Calculated properties

InB$_{7}$N$_{8}$ (space group Cmm2) | GFN1-xTB (tight binding) (remark: doubtful: it relaxed to a cell whose proportions differ from the given one's by over 8%) | theoretical band gap: 2.09 eV
PtAgNiAl (space group Pmmm) | LDA (VWN) | density of states within about 0.2 eV of the Fermi level: 0.276 states/eV per atom | mean Fermi velocity: 3.932 10⁵ m/s
K$_{4}$HF$_{3}$ (space group P4/mmm) | SevenNet-0 (machine-learned potential) | volume: 20.8 Å³ per atom
rubidium auride (RbAu) (space group Pm$\bar{3}$m) | LAK (remark: without LO-TO splitting) | top optical phonon: 67 cm⁻¹
Ho2Fe4Co13 (space group R3m) | GGA-PBE | lattice constant a: 8.305 Å | lattice constant c: 12.18 Å
RuNbMo2O10 (space group P4mm) | LAK | density of states within about 0.4 eV of the Fermi level: 0.280 states/eV per atom
WSSe (space group P$\bar{3}$m1) | PBE+D3(BJ) | shear modulus (Hill average): 46.47 GPa | Young's modulus (Hill average): 111.3 GPa | elastic constant C11: 226.0 GPa | elastic constant C12: 44.00 GPa | elastic constant C13: 11.79 GPa
Pb$_{7}$S$_{4}$Se$_{3}$ (space group R$\bar{3}$m), R$\bar{3}$m ordered phase, 43% dissimilar pairs | GGA-PBEsol | volume: 26.8 Å³ per atom
Zn4GeSiO8 (space group I-4) | GGA-PBE | mean electron mass: 0.30 electron masses
olivine-type Mg$_{2}$SnS$_{4}$, -1.2% [010] uniaxial strain | GGA-PBE | hole mass (harmonic mean over directions): 0.737 m_e | energy relative to the unstrained cell: 0.676 meV/atom | uniaxial stress, positive in tension: -0.776 GPa
NiCu$_{9}$ (space group P$\bar{6}$m2), +2% [11$\bar{2}$0] uniaxial strain | GGA-PBEsol | density of states within about 0.2 eV of the Fermi level: 0.411 states/eV per atom | largest spin moment on one atom: 0.000 μB | uniaxial stress, positive in tension: 3.628 GPa
ZrWSe$_{5}$ (space group I4mm) | LDA | density of states within about 0.2 eV of the Fermi level: 0.583 states/eV per atom
SnGeSi (space group Imm2), +1.6% biaxial strain in the (100) plane, other dimensions held | GFN1-xTB (tight binding) | energy relative to the unstrained cell: 6.281 meV/atom | mean in-plane stress, positive in tension: 2.331 GPa
In2Ga2AlP5 (space group R3m), -3.6% biaxial strain in the (0001) plane, other dimensions held | r²SCAN | mean electron mass: 0.36 electron masses
Li$_{2}$SbNbO$_{6}$ (space group R$\bar{3}$), +1.5% [0001] uniaxial strain, lateral dimensions fixed | GGA-PBEsol (remark: without LO-TO splitting) | top optical phonon: 818 cm⁻¹
Mg2CdZnO4 (space group P4mm), +1.6% uniaxial strain along [110], other dimensions held | MACE-MPA-0 (machine-learned potential) | lowest optical phonon at the zone centre (negative if imaginary): 79.29 cm⁻¹